Computed values

rev-vdW-DF2 run on bare Cu(110) substrate, ordered monolayer of the carboxylic acid C13H26O2 (R-COOH → RCOO* + ½ H2, R = dodecyl), 3.72 molecules per nm², 1 per cell (remark: this kind of calculation missed its lab check) finished: ML thickness (top atom of uncoated substrate to top atom of film, leaving out H) = 12.8 Å
r2SCAN run on rutile GeO2 (P42/mnm) with Si on 6.25% of the Ge sites (2.2×10²¹ cm⁻³), periodic array of neutral dopants, at the undoped r2SCAN lattice, no spin-orbit coupling (remark: not checked against measurements) finished: doped-to-undoped conduction band velocity ratio at the filling level for one electron per dopant, corrected for supercell band folding = 0.99, unfolded conduction-band spectral weight at the Fermi level expected for one electron per dopant = 98 %, site-projected CB weight on Si (at the filling level for 1 electron/dopant) = 1.0 %, wavefunction weight of the undoped conduction band on the replaced atom, at the nominal Fermi level for one electron per impurity atom = 3.3 %
r²SCAN+rVV10//rev-vdW-DF2 run on dissociation of adsorbed SiH(CH3)3 to adsorbed Si(CH3)3 and H on Ir(111) with 3.1 preadsorbed acetylacetonate ligands per nm², 1.61 nm² cell, acac: acetylacetonate (remark: the same calculation in rev-vdW-DF2 missed its lab check on clean surfaces' barriers; the layer has a lower arrangement that the search missed; the barrier may be too high, as the path starts above the reactants' lowest state; the layer rearranges into a higher form than its reference, and a lower one may exist; the search may have missed a lower arrangement of the layer; the clean surface's value is doubtful; the clean surface's cell may differ in width) finished: ΔEa,app (covered − clean), with gas-phase reference states = 0.78 eV
ωB97M-V/C-PCM//B3LYP-D4 run on conversion of Al(OH)2(NHAlF2(H2O))(H2O) into Al(OH)2(NH2)(H2O) and AlF2(OH)(H2O) by reaction with H2O in water, undissociated molecules at 1 mol/L in pure water, no explicit solvent (remark: checked against only a few measurements) finished: free-energy change ΔG from reactants to products at 25 °C = -25.2 kJ/mol
PBE0-D3(BJ)//ωB97X-D3(BJ) run on gas-phase protolysis Ru(CH3)Cp(CO)2 + N2H4 → Ru(NH2NH)(CH3)(CO)2 + CpH (remark: the same calculation in ωB97M-V missed its lab check on transition metals' reaction enthalpies) finished: reaction enthalpy ΔHr (298 K) = 137.0 kJ/mol
PBEsol on HSE06 geometries run on o-hafnium(IV) oxide (No. 29), zirconium on the hafnium site adjacent to tantalum on the hafnium site (Zr_Hf–Ta_Hf), charge 0, spin 1/2, about C1 symmetry, nucleus: Hf with 7 O at 2.04 to 2.25 Å, 3.52 Å from the atom with the most spin (remark: the electron may be partly the host's own) finished: integrated spin magnetization in the atom's Voronoi volume = 0.005 electrons
r2SCAN run on cubic carbon (No. 227), (111) cleavage with H occupying interstitial sites on the fracture plane, 9.12 H per nm² or 1 per 2 primitive cells of the plane, neutral cell, cut between atomic planes 1.54 Å apart (remark: the guests' form in the crystal is probably only metastable) finished: maximum local magnetic moment at a rigid opening of 2.2 Å = 0.54 μ_B, maximum atomic moment m_max in the large-separation limit of rigid cleavage = 0.55 μ_B
ωB97X-D3(BJ) run on the gas-phase ligand exchange MoO2Br2 + GeH4 → MoH(O)2Br + GeH3Br finished: singlet TS entropy relative to isolated reactants (T = 298 K, p = 1 bar) = -141.9 J/(mol K), zero-point energy of the singlet transition state relative to the separated reactants = 5.1 kJ/mol
r²SCAN on r²SCAN+rVV10 geometries run on non-crystalline SiOₓ of composition x = 1.75 (Si40O70 cell), reaction Si-O + H2 → Si-H + H-O of one molecule with one Si-O bond, at one 1.63 Å bond picked for a low product, with the attacked Si bonded to 4 O, and the leaving O to 2 Si at an angle of 139° to the bond (remark: the same calculation in r2SCAN+rVV10 missed its lab check on reaction energies; the glass is a bond-switching model) finished: energy of the product minus that of the free molecule plus the empty glass = 0.49 eV
r2SCAN run on baddeleyite (zirconium(IV) oxide), carbon on the oxygen site (C_O), on the O site with 3 Zr neighbours at a mean 2.09 Å, net spin 2 μB at charge +2 and 1 μB at charge +1, in a metastable form at charge +2 (remark: one charge is never the lowest (negative U); this method missed its lab check) finished: trap level Et − Ev (2+/1+) = 1.98 eV, trap depth Ec − Et (2+/1+) = 2.17 eV
HSE06 run on rock-salt magnesium monoxide, hydrogen interstitial adjacent to titanium on the magnesium site (H_i–Ti_Mg), charge 0, spin 1/2, about Cs symmetry, nucleus: H with 1 Ti at 1.62 Å and 3 Mg at 1.84 to 1.88 Å, part of the defect, 1.62 Å from the atom with the most spin finished: isotropic component of the ¹H hyperfine tensor = -59.3 MHz, ¹H dipolar hyperfine coupling T (A∥ = a_iso + 2T) = 14.8 MHz, integrated spin magnetization in the atom's Voronoi volume = 0.008 electrons, s-orbital spin population in the atom's PAW sphere = -0.015 electrons, p-orbital spin population in the atom's PAW sphere = 0.001 electrons
PBE0-D3(BJ)//ωB97X-D3(BJ) run on gaseous YCl3(NMe3), name: trichloro(trimethylamine)yttrium (remark: not checked against measurements) finished: vertical IE = 10.22 eV, adiabatic ionization potential (cation consists of loosely bound fragments) = 8.77 eV, adiabatic electron affinity (AEA) = 0.31 eV, vertical detachment energy of the anion = 0.83 eV
optB88-vdW//rev-vdW-DF2 run on CHOH(ads) on C6H6-precovered Mo(321) with a C6H6 areal density of 1.2 × 10^14 cm⁻², 1.67 nm² cell (remark: the same calculation in rev-vdW-DF2 missed its lab check on clean surfaces; the clean surface's cell may differ in width) finished: adsorption energy difference from the bare surface (positive if weaker) = 0.00 eV
HSE06 run on hafnium zirconate (No. 7), scandium on the hafnium site adjacent to carbon on the oxygen site (Sc_Hf–C_O), polar orthorhombic phase, Hf and Zr in alternate (001) planes, charge +2, spin 1/2, on the O site with 1 Hf and 2 Zr at a mean 2.11 Å, about C1 symmetry, nucleus: Zr with 6 O at 2.02 to 2.35 Å and 1 C at 2.22 Å, 2.22 Å from the atom with the most spin (remark: the isotropic part lacks core polarization) finished: ⁹¹Zr dipolar hyperfine term T (A∥ = a_iso + 2T) = -11.1 MHz
CCSD(T)//ωB97X-D3(BJ) run on GeH4 + SiF2 → GeH3SiHF2 (insertion, gas phase) (remark: the same calculation in ωB97M-V missed its lab check on activation energies; its basis overbinds saddles with such heavy atoms, so the barrier is probably too low) finished: ΔH‡(298 K) relative to separated reactants on the singlet surface = 132.7 kJ/mol
r²SCAN ΔSCF on r²SCAN+rVV10 geometries run on OH-terminated β-Ga2O3(010) with 5.8 terminal and 5.8 bridging hydroxyls per nm², F atom (in F5W; bonded to W; accepting an H bond from O; one of 4 alike) of the adsorbed product of the step O-H* + WF6 → O-WF5* + HF, coverage 0.73 per nm² (remark: not checked against measurements; the product may have lower forms) finished: F 1s binding energy minus that of F bonded to W in gaseous WF6 = -2.37 eV, F 1s CLS in the initial-state approximation, relative to F bonded to W in isolated WF6 molecules = -1.27 eV, F 1s BE shift due to final-state effects, referenced to F bound to W in WF6 vapor = -1.10 eV
LAK on r²SCAN geometries run on amorphous In-Ga-Zn oxide (In:Ga:Zn = 1:1:4), Ga atom (bonded to 4 O; 3.27 Å from the defect) at interstitial H (charge +1; as a hydroxyl; nearest metals Zn at 2.3 Å, Ga at 2.4 Å, Zn at 2.5 Å, Ga at 2.6 Å and Zn at 3.1 Å) (remark: such values missed their lab check; a learned potential made the glass; includes a lasting rearrangement of the glass) finished: C_Q (e²qQ/h) of ⁷¹Ga = -29.0 MHz
all-electron r²SCAN ΔSCF on r²SCAN+rVV10 geometries run on gaseous butane, C atom (bonded to 2 H and 2 C; one of 2 alike), isolated molecule finished: XPS chemical shift of C 1s vs. C bonded to 4 H in CH4(g) = -0.36 eV
LAK with a full core hole on r²SCAN geometries run on amorphous In-Ga oxide (In:Ga = 3:1), O atom (neighbours Ga at 1.86 Å (which has 5 O), In at 2.02 Å (4 O), In at 2.20 Å (6 O)), defect-free, quenched sample 7, 1 eV broadening, energy scale calibrated to ZnO's measured peak (remark: such values missed their lab check; a learned potential made the glass) finished: O K-edge absorption threshold (taken at a cross-section of 0.25 Mb) = 531.16 eV, centroid energy of the O K-edge absorption spectrum between 528 and 548 eV = 538.37 eV, O K-edge XANES peak energy (peak 1 of 4) = 533.0 eV, absorption peak position E_peak at the O K edge (peak 2 of 4) = 535.7 eV, O K-edge absorption peak energy (3rd of 4 peaks) = 537.2 eV, location of the 4th of 4 maxima in the O K-edge absorption cross-section = 540.2 eV
RPBE on r²SCAN geometries run on cubic ruthenium monosilicide (No. 221), niobium diffusion by exchange with a vacancy, on Si's site, paired with a vacancy of Si (remark: not checked against measurements; may not be converged with the cell's size) finished: solute–vacancy binding energy (positive = attractive) = 0.35 eV
PBEsol ΔSCF on r²SCAN+rVV10 geometries run on (0001)-oriented β-Si3N4 with surface concentrations of 6.0 × 10¹⁴ NH2/cm² and 6.0 × 10¹⁴ NH/cm², F atom (in C5H4F3O2, which has no bond to the surface; bonded to C; one of 3 alike) of reacted trifluoroacetylacetone (enol) (split into C5H4F3O2 (with no bond to the surface) and H (on N)), coverage 0.67 per nm² (remark: not checked against measurements; other products may be lower) finished: core-level F 1s binding-energy shift (relative to F bonded to C in gaseous Htfac) = -2.16 eV
DD-RSH-CAM run on cubic MgSe8Zn7 (No. 216), phosphorus on the magnesium site (P_Mg), an ordered alloy (remark: a charge may not be stable) finished: trap level Et − Ev (3+/2+) = 0.84 eV, trap depth Ec − Et (3+/2+) = 2.36 eV, trap level Et − Ev (2+/1+) = 0.91 eV, trap depth Ec − Et (2+/1+) = 2.29 eV
r²SCAN+rVV10 run on IrO2/o-Hf0.5Zr0.5O2/IrO2 stack in short circuit ((001)-oriented Pca2_1 film, O-terminated (100) electrodes), 8 cation planes thick, ordered alloy, rutile IrO2 strained to fit the film, abrupt single-domain model, polarization counted from cubic fluorite, with 1/2 O added for each outermost cation at its top interface, polarized toward the top interface, reached by spontaneous reversal from the opposite polarity (remark: the same calculation in HSE06 missed its lab check) finished: electron injection barrier at the electrode from which the polarization points away = 3.72 eV, φBn at the interface where P points from the film into the electrode = 2.70 eV, hole SBH at the interface on the tail side of the polarization vector = 0.88 eV, p-type SBH (polarization into the interface) = 1.90 eV
r²SCAN+rVV10 run on Y2O3 (amorphous), one triplet O2 molecule, at one cell's lowest site, centred 2.05 Å from the nearest atom of the undisturbed glass, closest contact O to O 2.58 Å (remark: not checked against measurements; a learned potential made the glass; bonds of the glass change; the search can miss sites where the gas takes an electron or reacts; the gas is partly an ion, which semilocal DFT favours) finished: E_sol (vs. free gas, < 0 if bound) = -0.08 eV, ΔZPE of dissolution = 0.04 eV
ωB97M-V//ωB97X-D3(BJ) run on reactant complex of the gas-phase reaction Ru(cyclo[CHCHCHCHN])(EtCp) + C6H5OH → Ru(OC6H5)(cyclo[CHCHCHCHN]) + EtCpH, singlet; second reactant: a molecular model of a phenolic hydroxyl; surface modeled: an oxidised carbon mask, or a resist; EtCpH: 1-ethylcyclopentadiene (remark: not checked against measurements) finished: ΔH(298 K) relative to separated reactants = -52.2 kJ/mol
r²SCAN-D4//ωB97X-D3(BJ) run on reactant complex of the gas-phase abstraction Rh(EtCp)(CO)2 + O → Rh(cyclo[C(CHCH3)CHCHCHCH])(CO)2 + OH, triplet (remark: not checked against measurements) finished: ΔH(298 K) relative to separated reactants = -83.4 kJ/mol
PBE0-D3(BJ) on r²SCAN+rVV10 geometries run on GeSe (amorphous), reaction Ge-Se + H2O → Ge-OH + H-Se of one molecule with one Ge-Se bond, at one 2.4 Å bond picked for a low product, with the attacked Ge bonded to 4 Se, and the leaving Se to 2 Ge at an angle of 94° to the bond (remark: the same calculation in r2SCAN+rVV10 missed its lab check on reaction energies; a learned potential made the glass) finished: energy of the product minus that of the free molecule plus the empty glass = 0.01 eV
PBEsol run on polar orthorhombic (Pca21) ZrO2 with Ga on 6.25% of the cation sites and compensating vacancies on 1.56% of the O sites, (001) film at -2% biaxial strain, one quasi-random Zr30Ga2O63 cell, uniform polarization reversal with the polar and spacer layers swapping roles (remark: the same calculation in r2SCAN+rVV10 missed its lab check; probably an upper bound; real films switch at far lower fields) finished: intrinsic coercive field from the maximum slope of the switching path, forward = 8.2 MV/cm, Ec,int from the path's maximum slope, backward direction = 4.7 MV/cm
RPBE at r²SCAN's lattice run on tetragonal hafnium(IV) silicate (No. 141), silicon on the hafnium site adjacent to nitrogen on the oxygen site (Si_Hf–N_O), charge 0, Cs symmetry, local vibrational mode: the 2nd highest of 3, mostly of atoms other than the defect's Si and N, in a phonon gap (remark: its lab check passed, but had no case like this; may depend on the cell's size and k-points) finished: harmonic vibrational frequency = 800 1/cm
PBEsol run on polar orthorhombic Hf0.5Zr0.5O2 (space group Pca2_1) with 6.25% of the cations replaced by La and 3.12% of the anions replaced by Cl, stress-free, one quasi-random Hf15Zr15La2O62Cl2 cell, lowest unconstrained path found for polarization reversal in 32 formula units (remark: not checked against measurements) finished: polarisation switching barrier = 38.2 meV per formula unit
HISS run on (V_O + F) complex near the SiO2/Si0.5Ge0.5(001) interface, Si0.5Ge0.5 relaxed, 0.0 Å into the amorphous SiO2 from interface 1 (remark: one site in one model; not checked against measurements) finished: passivation reaction energy relative to F2 molecules, with the Fermi level at Si0.5Ge0.5 midgap (negative if exothermic) = -3.23 eV, passivation energy E_pass (HF in, 1/2 H2 out, negative = exothermic) at midgap Fermi level of Si0.5Ge0.5 = -0.19 eV
r²SCAN on r²SCAN+rVV10 geometries run on Nb2O5 (amorphous), one N2 molecule (remark: not checked against measurements; a learned potential made the glass; in some cells the energy may include a settling of the glass) finished: E(host + gas) − E(host) − E(free gas) at the most stable site (median of 5 cells) = 0.05 eV